DFT results

When Mg2Nb2Ti (space group I4/mmm) (on the lattice of Mg2Hf2Ti) is calculated with HSE, the theoretical energy gap is 0.00 eV.
We ran WC on LiLa2NbO6 (space group P2_1/c) (-0.5% biaxial strain in the (001) plane) and found that its theoretical energy gap is 3.44 eV.
We ran HISS on PbGeSi4 (space group Cm) and found that its theoretical energy gap is 0.69 eV.
When InGa3Te2S2 (space group P3m1) (at 6 GPa) is calculated with r²SCAN, the theoretical energy gap is 0.18 eV.